DFT results

BaSr2V2O8 in R3m; r²SCAN; reciprocal of the direction-averaged inverse hole effective mass 2.339 mₑ
Hg3Zn3Se2S2Te2 in Cm; r²SCAN; reciprocal of the direction-averaged inverse hole effective mass 0.133 mₑ; energy relative to the composition-weighted average of Hg3Zn3Se4Te2 and Hg3Zn3S4Te2 in their Cm forms -6.794 meV/atom
Cu2HgGeS3Te in Cm; r²SCAN+SOC (remark: doubtful: the gap is so narrow that the bands may be inverted); reciprocal of the direction-averaged inverse hole effective mass 0.214 mₑ
CsI2F in P4/mmm; LDA; reciprocal of the direction-averaged inverse hole effective mass 1.163 mₑ
Cs4Mg2Cd2Sb3As in Fmm2; r²SCAN; reciprocal of the direction-averaged inverse hole effective mass 0.447 mₑ; shear modulus (VRH average) 11.99 GPa; E_Hill 29.81 GPa; energy relative to the composition-weighted average of Cs2MgCdAs2 and Cs2MgCdSb2 in their P-4m2 forms 7.673 meV/atom; isotropic Poisson ratio (VRH) 0.243; longitudinal wave speed cL in a polycrystal 2.700 km/s
AgHg2AlSe4 in I-42m; r²SCAN+SOC; reciprocal of the direction-averaged inverse hole effective mass 0.156 mₑ
Zn2ZrTi3O10 in Cm; BLYP; reciprocal of the direction-averaged inverse hole effective mass 2.977 mₑ
MgAgInSeS2 in Cm; SCAN (remark: doubtful); reciprocal of the direction-averaged inverse hole effective mass 1.032 mₑ